We ran PBEsol+DMFT on TcKCl$_{3}$ (space group #9) and found that its largest persistent d-electron local moment in the paramagnet is 0.000 Bohr magnetons and its largest unscreened (instantaneous) d-shell local moment is 1.530 Bohr magnetons.
We ran PBEsol+DMFT on a Ru-on-Cr substitution in rock-salt chromium nitride (substituted fraction x = 1/16) (remark: not the ground state) and found that its largest persistent d-electron local moment in the paramagnet is 2.768 Bohr magnetons and its largest unscreened (instantaneous) d-shell local moment is 2.995 Bohr magnetons.
When Al$_{2}$Cu$_{2}$Co (space group #107) is calculated with PBEsol+DMFT, the largest persistent d-electron local moment in the paramagnet is 0.312 Bohr magnetons, the largest unscreened (instantaneous) d-shell local moment is 1.383 Bohr magnetons and the effective mass enhancement is 1.387.
We ran PBEsol+DMFT on neutral Mo on the Al site in AlNi$_{6}$Mo (space group #123) (32 atoms per supercell) and found that its largest persistent d-electron local moment in the paramagnet is 0.391 Bohr magnetons and its largest unscreened (instantaneous) d-shell local moment is 1.811 Bohr magnetons.
When a Li-on-Au substitution in AuMn$_{2}$C (space group #166) (14.3% Li doping) is calculated with PBEsol+DMFT, the largest persistent d-electron local moment in the paramagnet is 2.584 Bohr magnetons and the largest unscreened (instantaneous) d-shell local moment is 3.007 Bohr magnetons.
When Cu$_{3}$Ti$_{3}$S$_{8}$ (space group #166) is calculated with PBEsol+DMFT, the largest persistent d-electron local moment in the paramagnet is 0.043 Bohr magnetons, the largest unscreened (instantaneous) d-shell local moment is 1.461 Bohr magnetons and the effective mass enhancement is 1.039.
We ran PBEsol+DMFT on AgPdF$_{4}$(100) surface (space group #12) (slab thickness = 14.3 Å) and found that its largest persistent d-electron local moment in the paramagnet is 1.603 Bohr magnetons and its largest unscreened (instantaneous) d-shell local moment is 1.728 Bohr magnetons.
When Co$_{4}$RhTa (space group #216) is calculated with PBEsol+DMFT, the largest persistent d-electron local moment in the paramagnet is 0.596 Bohr magnetons and the largest unscreened (instantaneous) d-shell local moment is 1.548 Bohr magnetons.